{"compound": "ferroelectric lithium metaniobate", "space_group": "R3c", "system": "Fe_Li", "method": "r2SCAN", "local magnetic moment on the Fe atom in charge state +7, within its PAW sphere [μ_B]": 2.47, "local magnetic moment on the Fe atom in charge state +4, within its PAW sphere [μ_B]": 2.48, "local magnetic moment on the Fe atom in charge state +2, within its PAW sphere [μ_B]": 4.10, "local magnetic moment on the Fe atom in charge state +1, within its PAW sphere [μ_B]": 3.68, "local magnetic moment on the Fe atom in charge state 0, within its PAW sphere [μ_B]": 3.43, "local magnetic moment on the Fe atom in charge state -1, within its PAW sphere [μ_B]": 3.35}
{"compound": "Aurivillius-phase strontium bismuth tantalum oxide", "space_group": "Cmc21", "system": "Fe_Ta", "method": "r2SCAN", "local magnetic moment on the Fe atom in charge state -2, within its PAW sphere [μ_B]": 4.11, "local magnetic moment on the Fe atom in charge state -3, within its PAW sphere [μ_B]": 3.75}
{"compound": "ordered In0.5Al0.5P", "space_group": "P-4m2", "system": "Fe_i", "method": "r2SCAN", "remark": "a lower state may be missing", "local magnetic moment on the Fe atom in charge state +1, within its PAW sphere [μ_B]": 2.67, "local magnetic moment on the Fe atom in charge state 0, within its PAW sphere [μ_B]": 2.07}